formula  case  method  remark  C_Q (e²qQ/h) of ⁷¹Ga [MHz]  asymmetry parameter of the nuclear quadrupole interaction
amorphous InGaZnO4  Ga atom (with a share of the trapped electrons; neighbours O at 1.89, 1.92, 1.95 and 1.96 Å; nearest metal In at 2.62 Å; 1.95 Å from the defect) at an O vacancy (charge 0; the missing O was bonded to 2 In and 2 Ga; nearest metals In at 1.6 Å, Ga at 2.0 Å, Ga at 2.4 Å, In at 2.6 Å and Zn at 2.9 Å)  r2SCAN  such values missed their lab check; a learned potential made the glass  31.4  0.53